DFT results

Sb-site Te (site 2 of 2) in Zn3Sb2 [#2] (1 in 12) was studied in PBEsol, where its substitution energy equals 0.02 eV.

Within HSE06, La2OSe2 [#36] is found to have a computed band gap of 2.85 eV.

Within PBEsol, Hg2SiS4 [#121] is found to have a static dielectric constant of 16.1.

CsBi2F7(100) [#65] (14.5 Å film) was studied in r2SCAN, where its computed band gap equals 4.10 eV.

Within mBEEF, Si-site As in Sr2Ir2GaSi [#99] (1 in 4) is found to have a density of states within about 0.4 eV of the Fermi level of 0.479 states/eV per atom.

The (100) surface of Ca3Rh [Pnma] (7.6 Å film) was studied in r2SCAN (remark: doubtful), where its density of states within about 0.2 eV of the Fermi level equals 0.650 states/eV per atom.

Within HSE06, In2GeTe [#122] is found to have a computed band gap of 0.38 eV.

Within HSE06, Cd2HgO3 [R-3m] is found to have a volume of 15.2 Å³ per atom.

The (001) surface of SrPtIn [P213] (3.5 Å film) was studied in r2SCAN, where its mean distance to the nearest neighbour equals 2.711 Å, its distance between the film's outermost nuclei equals 2.329 Å and its shortest distance between two atoms equals 2.613 Å.

Within PET-MAD-S 1.6 (machine-learned potential), AuSbS2 [#2] is found to have a volume of 27.3 Å³ per atom.

Sr2MgRhO6 [R-3] was studied in PBEsol+SOC (remark: not the ground state), where its density of states within about 0.4 eV of the Fermi level equals 0.506 states/eV per atom, its largest spin moment on one atom equals 0.965 μB and its largest orbital moment on one atom, in size equals 0.008 μB.

A neutral Cu antisite on the Pt site in WPt4Cu3 [#12] (32-atom cell, from the pure elements) was studied in HSE06 (remark: doubtful: it includes the strain energy of another functional's geometry), where its formation energy equals 0.94 eV.

A neutral Hf antisite on the Al site in HfPt5Al [#123] (28-atom cell, from the pure elements) was studied in PET-OMat-S (machine-learned potential), where its formation energy equals 0.93 eV.

Within HSE06, the (001) surface of TiV [P4/nmm] (12.9 Å film) (remark: doubtful: it includes the strain energy of another functional's geometry) is found to have a surface energy of 1.48 J/m².

Ga2NP [#8] was studied in r2SCAN, where its volume equals 15.5 Å³ per atom.

Hf2ZrVN4(11-20) [#160] (4.7 Å film) was studied in r2SCAN, where its mean distance to the nearest neighbour equals 2.073 Å, its distance between the film's outermost nuclei equals 3.342 Å and its shortest distance between two atoms equals 1.827 Å.

Within PBEsol, CsK4H5 [C2/m] is found to have a shear modulus (Hill average) of 9.80 GPa, a Young's modulus (Hill average) of 23.55 GPa, a Poisson's ratio (Hill average) of 0.202, a longitudinal speed of sound in a polycrystal of 3.571 km/s and a transverse speed of sound in a polycrystal of 2.183 km/s.

Within HISS, Ba2UNiO6 [Fm-3m] (remark: doubtful) is found to have a shear modulus (Hill average) of 61.76 GPa, a Young's modulus (Hill average) of 160.4 GPa, an elastic constant C11 of 200.6 GPa, an elastic constant C12 of 99.31 GPa, an elastic constant C44 of 70.53 GPa and a Poisson's ratio (Hill average) of 0.299.

Within r2SCAN+rVV10, Nb2RuCo3(10-10) [#194] (12.4 Å film) is found to have a magnetic moment of 0.77 μB per atom.

Within HSE06, neutral interstitial Cd in ordered Mg0.5Cd0.5Se0.75Te0.25 [#8] (32-atom cell) is found to have a computed widest gap near the Fermi level of 1.119 eV and a computed gap between filled and empty levels of 0.927 eV.

Sn-site Sb (9-fold site) in Ca3Ni2Sn4 [#12] (1 in 16) was studied in PBEsol, where its substitution energy equals -0.26 eV.

antifluorite K2IrBr6(111) (17.6 Å film) was studied in PBEsol, where its surface energy equals 0.08 J/m².

Within PBEsol, ScTaRuFe [F-43m] (remark: without LO-TO splitting) is found to have a highest zone-center phonon of 279 cm⁻¹.

Within EAM (force field), FeCoPd2 [#139] is found to have an elastic constant C44 of 92.11 GPa, a Poisson's ratio (Hill average) of 0.359, a longitudinal speed of sound in a polycrystal of 5.068 km/s, a transverse speed of sound in a polycrystal of 2.379 km/s and an elastic Debye temperature of 336.9 K.

Within r2SCAN, CaYPt4In2(11-20) [#187] (4.5 Å film) is found to have a density of states within about 0.2 eV of the Fermi level of 0.489 states/eV per atom.

CoGe2 [I4/mcm] was studied in PBEsol, where its formation energy equals -0.22 eV per atom.

Sc2AgGa(110) [#123] (11.7 Å film) was studied in SOGGA, where its density of states within about 0.2 eV of the Fermi level equals 0.932 states/eV per atom.

Within r2SCAN+rVV10, a neutral Si vacancy (next to 7 Nb, 1 Pt and 1 Si) in Nb2PtSi2 [#12] (30-atom cell) is found to have a density of states within about 0.4 eV of the Fermi level of 0.444 states/eV per atom.

Within r2SCAN, Os substituting for Ru in SrRu2O6 [P-31m] (1 in 6) is found to have a net spin moment of the cell of 0.000 μB.

A neutral W vacancy in WTiMo2Te8 [#187] (48-atom cell, from the pure elements) was studied in r2SCAN+rVV10, where its formation energy equals 2.64 eV.

SbTeBr [#156] was studied in LAK, where its computed band gap equals 1.08 eV.

Within r2SCAN, ZrSnS4(110) [#74] (5.1 Å film) is found to have a mean distance to the nearest neighbour of 2.394 Å, a distance between the film's outermost nuclei of 3.563 Å and a shortest distance between two atoms of 2.357 Å.